## alpha-cristobalite SiO2 (101) surface carrying 4.9 × 10¹⁴ single silanols/cm², band of the bend of OH bonded to Si (one mode per cell) at the reacting site after the step O-H* + Hf(OEt)4 → O-Hf(OEt)3* + EtOH, cell covering 1.6 square nanometres
rev-vdW-DF2 results
remark: not checked against measurements; the product may have lower forms
absolute IR intensity A per cell (E-field perpendicular to the surface): 1.4 km/mol

## Si(001)(2×1)-H, band of the bend of H bonded to Ge and Si (the higher in wavenumber of 2 such; one mode per cell) at the reacting site after the step H* + H* → H2(g) (with both atoms from the first of two neighbouring top atoms that aren't dimerised (SiH-H and GeH-H); each site atom also has an outer H), cell covering 2.4 square nanometres
r2SCAN+rVV10 results
remark: not checked against measurements; the product may have lower forms
absolute IR intensity A per cell (E-field perpendicular to the surface): 0.1 km/mol

## adsorbate-free Mo(110), band of the antisymmetric Co-C stretch of CH bonded to two C and Co (one mode per cell) at the reacting site after the step CoCp(CO)2 → Co(C5H5)(CO)* + CO*, cell covering 1.1 square nanometres
PBEsol results
remark: not checked against measurements; the product may have lower forms
absolute IR intensity A per cell (E-field perpendicular to the surface): 0.1 km/mol

## amorphous InGaZnO4 with 6.9 OH/nm², band of the Si-H stretch of SiH2 bonded to two O (the lower in wavenumber of 2 such; one mode per cell) at the reacting site after the step O-H* + O-SiH3* → (O)2SiH2* + H2 (earlier: SiH3(NiPr2) binds at O-H and loses NiPr2 as HNiPr2), cell covering 1.2 square nanometres
r2SCAN+rVV10 results
remark: not checked against measurements; one small patch, and a learned potential made the glass; the product may have lower forms
absolute IR intensity A per cell (E-field perpendicular to the surface): 14 km/mol

## amorphous HfO2 with 6.7 OH/nm², band of the Hf-Cl stretch of Cl bonded to Hf (the lower in wavenumber of 2 such; one mode per cell) at the reacting site after the step O-HfCl3* + H2O → O-HfCl2(OH)* + HCl (earlier: HfCl4 binds at O-H and loses Cl as HCl), cell covering 1.2 square nanometres
r2SCAN+rVV10 results
remark: not checked against measurements; one small patch, and a learned potential made the glass; the product may have lower forms; less sure, as it couples to atoms that were held
absolute IR intensity A per cell (E-field perpendicular to the surface): 4.4 km/mol

## β-Si3N4(0001) with 6.0 NH2 and 6.0 NH per nm², band of the N-H stretch of weakly hydrogen-bonded NH bonded to two Si (3 modes per cell) at the reacting site before the step N-H* + HfBr4 → N-HfBr3* + HBr, 1.5 nm² cell
PBEsol results
remark: not checked against measurements; rough, from few k-points
sum of the two in-plane components of the infrared intensity per cell: 1300 km/mol